Computed values

crystal & space group & method & remark & energy of mixing from Ir4Co and Ir4Ru in the I4/m structure [meV/atom] \\
\hline
Ir-Co-Ru compound Ir$_8$CoRu & P4/m & vdW-DF-cx & doubtful: it includes the strain energy of another functional's geometry & 4.144 \\